DFT results

Formula  Symmetry  Functional  Al2BNP2–Al2BNAs2 mixing energy (Cm endmembers as reference) [meV atom⁻¹]
Al2BNAsP  Cm, no. 8  r2SCAN meta-GGA  -4.913